Calculated properties

| Crystal | Space group | System | Functional | Minimum optical phonon frequency ω_min at the Γ point (imaginary modes negative) [cm-1] |
|---|---|---|---|---|
| PdAl2 | Fm-3m | +3.6% biaxial strain in the (001) plane | DFT (r2SCAN) | 222.4 |